rev-vdW-DF2 predicts that SiCl₂F₂ adsorption on the Ru/Si-terminated CsCl-type RuSi(110) surface bearing 12.3 F per nm² (in-plane cell area 0.97 nm²) (remark: the surface itself rearranges; the layer rearranges into a lower form than its reference; the layer has a lower arrangement that the search missed; may include a further rebuilding of the surface) has a longest intra-adsorbate F-Si bond length of 1.60 Å and a longest intra-adsorbate Si-Cl bond length of 2.02 Å.